compound & symmetry & method & remark & E$_{form}$ [eV/atom] \\
\hline
ordered Mg$_{0.2}$Hg$_{0.8}$S$_{0.2}$Te$_{0.4}$Se$_{0.4}$ & Pm, #6 & PET-MAD-S 1.6 (machine-learned potential) & - & -0.42 \\
Sn$_2$NbSe$_2$S$_4$ & C2/m, #12 & r2SCAN+D3(BJ) & - & -0.68 \\
Sr5N2S2 & C2/m & optB88-vdW & doubtful: it includes the strain energy of another functional's geometry & -1.46 \\
Co5Ga4Al & P4/mmm & HSE06 & doubtful: it includes the strain energy of another functional's geometry & -0.14 \\
Co$_2$Cu$_2$In$_3$Sb$_3$ & P3m1, #156 & HSE06 & doubtful: it includes the strain energy of another functional's geometry & 0.08 \\
AgSr$_2$Ge$_2$ & C2/m, #12 & r2SCAN+D3(BJ) & - & -0.60 \\
Al$_2$OsB$_2$ & P4/mbm, #127 & PET-OMat-S (machine-learned potential) & - & -0.21 \\
Cd$_2$PdK$_2$Cl$_8$ & C2/m, #12 & PBEsol & - & -1.26 \\
Mo$_2$NbSe$_4$Te$_2$ & Cm, #8 & rVV10 & - & -0.49 \\
ordered Zn$_{0.25}$Cd$_{0.25}$Hg$_{0.5}$Te & P-42m, #111 & LDA & doubtful: it includes the strain energy of another functional's geometry & -0.23 \\
CaCsAt$_3$ & Cmcm, #63 & PET-MAD-S 1.6 (machine-learned potential) & - & -1.68 \\
Cd4Hg2MgZnTe8 & P1 & HSE06 & - & -0.56 \\
ordered HgS$_{0.5}$Te$_{0.5}$ & I-42d, #122 & PET-MAD-S 1.6 (machine-learned potential) & - & -0.20 \\
Ru$_3$Nb$_2$Ta$_{10}$ & Cm, #8 & MACE-MPA-0 (machine-learned potential) & - & -0.20 \\
RhCoV$_6$ & Pm-3, #200 & r2SCAN & - & -0.25 \\
Pt4TiPd3Si2Ge2 & I4mm & PET-OMat-S (machine-learned potential) & - & -0.55 \\